DFT results

HSE06 run on a stack of amorphous SiO2 between Ru(0001) electrodes with 1.1 more O per nm², interface 2 (remark: one small model of the interface; run without spin; this method failed its lab check) finished: electron Schottky barrier height at the metal/oxide interface = 3.33 eV
TASK run on Heusler Pd2ScAl in Fm-3m, cubic (remark: not checked against measurements; the lattice has imaginary phonons at 295 K in one or more functionals) finished: Fermi surface area (both spin channels included) = 31.8 Å⁻², average Fermi velocity = 7.63 ×10⁵ m/s, electronic density of states at the Fermi energy, N(EF) = 0.426 states/(eV atom)
rev-vdW-DF2 run on surface reaction SiFCH3(a) → CH3(a) + SiF(a) over Ni-terminated Ni2Si(100) (δ phase, axes b < a < c) finished: length of the breaking C-Si bond in the transition state = 2.57 angstrom, modulus of the imaginary harmonic frequency of the transition structure on a rigid slab = 82 cm^-1, net atomic Bader charges summed over the adsorbate in the transition state = 0.25 e, ZPVE correction to the forward barrier height = -0.04 eV
r2SCAN run on amorphous phase of In-Ga-Zn-O with 1:1:4 cation stoichiometry, O atom (bonded to 4 Zn at 1.91 to 2.18 Å), sample 4, generated by quenching, no defect introduced (remark: such values missed their lab check; a learned potential made the glass; the sign means little, as η is near 1) finished: ¹⁷O quadrupole coupling C_Q (eQV_zz/h) = -1.07 MHz, electric field gradient asymmetry parameter = 0.92
r2SCAN run on amorphous In-Ga-Zn oxide (In:Ga:Zn = 2:1:2), O atom (neighbours Ga at 1.85 Å (which has 3 O), Zn at 2.13 Å (5 O), Zn at 2.14 Å (5 O), In at 2.26 Å (5 O); 2.87 Å from the defect) at an O vacancy (charge +1; the missing O was bonded to 2 In, 1 Ga and 1 Zn; nearest metals Ga at 1.8 Å, Zn at 1.9 Å, In at 2.7 Å, In at 2.7 Å and Zn at 3.3 Å) (remark: not checked against measurements; a learned potential made the glass; this form is never the stable one in HSE06) finished: A_iso(¹⁷O) = -30.9 MHz, smallest-magnitude principal component of the oxygen-17 hyperfine interaction = -22.1 MHz, intermediate-magnitude principal value of the ¹⁷O hyperfine tensor = -22.4 MHz, largest-magnitude principal value of the ¹⁷O hyperfine tensor = -48.3 MHz
ωB97M(2)//PBE0-D3(BJ) run on gas-phase reaction Si(OMe)3(OSiH3) → Si(OMe)2(OSiH3) + OMe (remark: not checked against measurements) finished: bond strength as the dissociation enthalpy at T = 298 K = 520.0 kJ mol⁻¹
optB88-vdW//rev-vdW-DF2 run on C2H5 on Si-terminated CoSi2(111) (remark: the same calculation in rev-vdW-DF2 missed its lab check) finished: ΔE_form (ref. CH4(g) and H2(g)) = 0.69 eV
r2SCAN+rVV10 run on Ir6 cluster on Cu(100), putative global minimum, unreacted with the surface (remark: this method missed its lab check; a larger cell may hold a lower, longer shape) finished: binding energy per atom relative to isolated adatoms (positive = bound) = 1.28 eV, single-atom removal energy, referenced to an isolated adatom on the surface = 2.39 eV, energy per atom above the bulk-metal reference = 1.27 eV, mean adsorption energy per atom relative to free atoms (positive = exothermic) = 6.31 eV, dissociation energy into adsorbed 4-atom and 2-atom clusters = 2.44 eV
HSE06+rVV10 on r2SCAN+rVV10 geometries run on one niobium atom on an unsupported, defect-free monolayer of 1T-SnS2 (remark: not checked against measurements; may not be converged; assumes that the spin changes freely) finished: penetration barrier through the sheet from the most stable site = 3.73 eV
transition-state theory on optB88-vdW//r2SCAN+rVV10 run on clean Pt(111), reaction EtOH → C2H5O* + H* (by C-H scission; EtOH = ethanol), in-plane cell area 1.07 nm², pressure of the gas 10 Pa (remark: r2SCAN+rVV10 missed its lab check on sticking probabilities; its electronic state is in doubt) finished: Arrhenius activation energy of the reaction from the adsorbed state at 250 °C = 0.54 eV, lg(k/s⁻¹) for the reaction starting from the adsorbed state, 250 °C = 8.0, log10(k_−1/s⁻¹) for the reverse step at 250 °C = 4.8, decadic logarithm of the reaction probability per incident molecule at 250 °C = -2.6
DD-RSH-CAM run on 4H-SiC in P63mc, Er on C's site, on the 2a site with 4 Si neighbours at a mean 1.89 Å (remark: a charge may not be stable; an unsure finite-size correction; this method missed its lab check; 4f levels left out) finished: (4+/5+) defect level above the top of the valence band = 0.15 eV, (4+/5+) defect level below the bottom of the conduction band = 3.19 eV
r2SCAN on r2SCAN+rVV10 geometries run on substitutionally doped 2H-WS2 (P63/mmc, V on W, site fraction 12.5%, N_V = 2.3×10²¹ cm⁻³), layered bulk, neutral dopants in a periodic supercell, undoped r2SCAN+rVV10 lattice parameters, without SOC (remark: the same calculation in HSE06 missed its lab check) finished: theoretical doping-induced band gap change between the host-like band edges = -0.133 eV
HSE06 run on a-HfO2/a-InGaZn4O7 interface with a nearby oxygen vacancy, 2.7 Å into the amorphous InGaZn4O7 from interface 1, total charge 0, reaction: the O vacancy + H2 → 2 H on its cations (remark: one path at one site in one model; may include a change elsewhere in the stack; not checked against measurements) finished: transition-state energy, ETS, with the bare neutral site and H2 in the gas phase as the energy zero = 2.06 eV, energy change from the isolated neutral site and gaseous H2 to the final state = 0.68 eV
PBE0-D3(BJ) on r2SCAN+rVV10 geometries run on a-SiBCN containing 8 at.% H (Si28B24N54C8H10 cell), reaction B-N + HF → B-F + H-N of one molecule with one B-N bond, for the bond with the lowest-energy transition state found (remark: barely checked against measurements; the glass is a bond-switching model; this glass's gap and easiest reactions may be those of defects; probably about 0.2 eV too low, to judge by coupled cluster on molecules; the molecule may have easier ways to react; the attacked bond doesn't fully break) finished: reaction barrier measured from the molecule's most stable state beside the bond = 0.14 eV
ωB97M-V/C-PCM//B3LYP-D4 with no outer waters run on aqueous equilibrium [La(H2O)9]³⁺ + C2H4O7P2⁴⁻ ⇌ [La(C2H4O7P2)(H2O)5]⁻ + 4 H2O, ligand, in any protonation state: 1-hydroxyethane-1,1-diphosphonate (remark: the same calculation in ωB97M-V/SMD missed its lab check) finished: log10 of the stability constant at 25 °C = 45.6
LDA run on t-HfO2:Y (P42/nmc) with 6.25% Y on the cation sublattice and 1.56% charge-compensating V_O on the O sublattice, fully relaxed, single Hf30Y2O63 SQS finished: shortest lattice parameter of the pseudocubic cell = 5.019 angstrom, intermediate pseudocubic lattice constant = 5.029 angstrom, max(apc, bpc, cpc) = 5.082 angstrom
HISS run on threefold-coordinated Ge atom with one dangling bond and three O neighbours, near the interface between GeO2 and Ge(001), 3.7 Å into the amorphous GeO2 from interface 2, total charge 0, reaction: Ge• + H2 → Ge-H + H (remark: one path at one site in one model; not checked against measurements) finished: energy barrier from the initial state to the transition state = 1.11 eV, backward barrier = 0.25 eV, ΔE_rxn = 0.86 eV
DD-r2SCAN run on monoclinic Ga2O3, complex formed by tin at the gallium position and a missing oxygen atom (Sn(Ga)–V(O)), most stable configuration of each charge state (remark: not checked against measurements) finished: V_rel (q = +1, EF = VBM) = 1.9 Å3, charge-state +1 relaxation volume, Fermi level pinned to the conduction band edge = 9.1 Å3, dE_f/dε_∥ ((001) biaxial strain, tension positive, charge state +1, EF = E_VBM) = -51 meV/%, strain coefficient of the formation energy for uniaxial stress along [100], tension positive, charge state q = +1, EF = VBM = 19 meV/%
r2SCAN run on amorphous phase of In-Ga-Zn-O with 4:2:3 cation stoichiometry, O atom (bonded to 2 In, 1 Ga and 1 Zn; 3.22 Å from the defect) at interstitial H (charge -1; as H on metal; nearest metals In at 1.8 Å, Zn at 2.3 Å, In at 2.8 Å, Zn at 3.0 Å and Zn at 3.1 Å) (remark: such values missed their lab check; a learned potential made the glass; usually not the lowest form at this charge) finished: ¹⁷O quadrupole coupling C_Q (eQV_zz/h) = 1.82 MHz, electric field gradient asymmetry parameter = 0.82
rev-vdW-DF2 run on surface step cyclo[CH(SiCl)CHCHCHCH]* → (Cp)* + SiCl* on the Ru/Si-terminated CsCl-type RuSi(110) surface (remark: this method missed its lab check) finished: barrier height from the adsorbed reactant to the transition state = 0.74 eV
rev-vdW-DF2 run on SiH3(NEt2) adsorbed on bare Rh(111), coverage 1.01 per nm², reacted: split into SiC4H10N (on Rh) and 3 × H (on Rh), 3 Si-H bonds opened finished: shortest Si-Rh bond length between adsorbate and surface = 2.29 angstrom
rev-vdW-DF2 run on surface reaction NH3(ads) + Cl(ads) → NH2(ads) + HCl(ads) on Mo(110) (remark: this method missed its lab check; probably too high; only an estimate, as no saddle converged) finished: activation energy Ea (reference: reactants adsorbed separately) = 1.78 eV
r2SCAN run on Ge in Fd-3m, cubic, under uniaxial compression along [111], all other stress components relaxed finished: energy increase ΔE over the unstrained state at 12% compressive strain = 166.4 meV atom⁻¹, energy increase ΔE over the unstrained state at 14% compressive strain = 225.2 meV atom⁻¹, energy increase ΔE over the unstrained state at 16% compressive strain = 290.9 meV atom⁻¹, energy increase ΔE over the unstrained state at 17.4% compressive strain = 339.9 meV atom⁻¹, energy increase ΔE over the unstrained state at 18% compressive strain = 360.7 meV atom⁻¹, energy increase ΔE over the unstrained state at 19% compressive strain = 395.7 meV atom⁻¹
r2SCAN+rVV10 run on clean Ru(0001), reaction Hf(OiPr)4 → C12H27HfO4* + H* (by C-H scission; Hf(OiPr)4 = tetraisopropoxohafnium) at a full inhibitor layer of (dimethylamino)trimethylsilane (bound by SiMe3(NMe2) → SiC5H14N* + ½ H2; 1.9 per nm²), less one molecule per cell,, lateral cell area: 1.57 nm² (remark: not checked against measurements) finished: energy of the transition state with respect to the separated reactants = -1.39 eV, surface reaction barrier starting from the adsorbed state = 0.89 eV, ETS(inhibited) − ETS(uninhibited), each at its best site = 1.41 eV, reaction energy from the separated reactants to the adsorbed products = -2.22 eV